First-principles data

rhombohedral Bi8S3 (R-3m) | HSE06 with spin-orbit coupling | calculated energy gap: 0.00 eV
orthorhombic As2K3Sc (Ibam) | DFT-r2SCAN | bulk elastic modulus: 20 GPa